First-principles data

We ran GGA-PBEsol on antisite disorder in Al3Ti (I4/mmm) (D022 structure, long-range order parameter 0.50, where 1 is ordered and 0 random, begun with parallel moments) (remark: a cell changed shape, which a film might not allow; relaxed without spin) and found that its approximate Ti share of the projected DOS at the Fermi level is 85 % and its approximate Al share of the projected DOS at the Fermi level is 15 %.

When randomly placed F atoms on Rh sites in Rh (Fm-3m) (2.9 per 100 lattice sites) is calculated with r²SCAN on PBEsol geometries (remark: many defects may have changed form on relaxing), the approximate Rh share of the projected DOS at the Fermi level is 100 % and the approximate F share of the projected DOS at the Fermi level is 0.0 %.

When Co$_{35}$Mo$_{65}$ in amorphous form (melt-quenched, begun with parallel moments) is calculated with GGA-PBEsol (remark: a learned potential made the glass), the approximate Co share of the PDOS at E$_{F}$ is 46 % and the approximate Mo share of the PDOS at E$_{F}$ is 54 %.

When amorphous Ni48Al12N40 (melt-quenched, begun with parallel moments) is calculated with GGA-PBEsol (remark: some light atoms bonded to each other; partly a metal with trapped N2 molecules; its elements have begun to separate, so it may depend on the cell's size; not fully relaxed; a learned potential made the glass), the approximate Ni share of the PDOS at E$_{F}$ is 86 %, the approximate Al share of the PDOS at E$_{F}$ is 1 % and the approximate N share of the PDOS at E$_{F}$ is 13 %.

We ran r²SCAN on PBEsol geometries on site-exchange disorder in Al$_{2}$Pt (Fm-3m, cubic) (long-range order parameter 0.74, where 1 is ordered and 0 random) and found that its approximate Al share of the projected DOS at the Fermi level is 28 % and its approximate Pt share of the projected DOS at the Fermi level is 72 %.